Experimentally, CdSiP2 (I-42d) has a bulk modulus of 97 GPa (chalcopyrite). With HSE06, we obtain for tetragonal CdSiP₂ (I-42d, tetragonal) a compression modulus of 84 GPa. Calculations on RuFeRhGa (F-43m) with SevenNet-0 (machine-learned potential) yield a compression modulus of 203 GPa.